Calculated properties

[TASK] As vacancy near the Al₂O₃/cation-terminated In₀.₅Ga₀.₅As(001) interface, cation-terminated In₀.₅Ga₀.₅As(001)/Al₂O₃, lower face, interface 2, 1.9 Å inside the In₀.₅Ga₀.₅As, 2 Ga + 2 In site coordination (remark: one site in one model; shallow levels aren't counted; includes a wider rearrangement of the stack): stable charge with the Fermi level at the VBM of In0.5Ga0.5As = 1 e, stable charge with the Fermi level at the CBM of In0.5Ga0.5As = -1 e